Ir on Si's site in zinc-blende SiGe in F-43m (an ordered alloy, charge 0, spin 1/2, about C3v symmetry, nucleus: Ge with 4 Si at 2.40 Å, 5.99 Å from the atom with the most spin, mean of 3 alike) was studied in PBEsol on HSE06 geometries, where its integrated spin magnetization in the atom's Voronoi volume equals 0.018 electrons.

A pair made of C substituting for Al and Ca substituting for Al in alpha-alumina in R-3c (charge -3, spin 1/2, about C1 symmetry, nucleus: Al with 3 O at 1.77 to 1.86 Å and 1 C at 2.04 Å, 2.04 Å from the atom with the most spin) was studied in hybrid DFT (HSE06), where its integrated spin magnetization in the atom's Voronoi volume equals 0.013 electrons, its atomic s spin population ρs (PAW sphere) equals 0.003 electrons, its spin-up minus spin-down p occupation in the atom's PAW sphere equals 0.004 electrons and its Nd↑ − Nd↓ in the atom's PAW sphere equals 0.003 electrons.

Se on O's site in monoclinic HfO2 in P21/c (charge +1, spin 1/2, on the O site with 3 Hf at a mean 2.08 Å, about C1 symmetry, nucleus: Hf with 6 O at 2.04 to 2.27 Å and 1 Se at 2.52 Å, 2.52 Å from the atom with the most spin) was studied in r2SCAN on HSE06 geometries (remark: this charge is never the stable one), where its integrated spin magnetization in the atom's Voronoi volume equals 0.030 electrons.

A pair made of C substituting for O and Y substituting for Zr in ordered Hf0.5Zr0.5O2 in Pc (polar orthorhombic phase, Hf and Zr in alternate (001) planes, charge +2, spin 1/2, on the O site with 2 Hf and 2 Zr at a mean 2.19 Å, about C1 symmetry, nucleus: Y with 7 O at 2.11 to 2.82 Å, part of the defect, 3.3 Å from the atom with the most spin) was studied in PBEsol on HSE06 geometries, where its integrated spin magnetization in the atom's Voronoi volume equals -0.001 electrons.